r²SCAN gives tetragonal Ta₄MoW₅ (P4/mmm) a mass per unit volume of 17.43 g/cm^3, a mean nearest-neighbour distance of 2.772 Å, a unit-cell edge length a of 3.209 Å, a lattice parameter c of 16.09 Å and an average distance from the Mo site to its 8 nearest neighbors of 2.747 Å.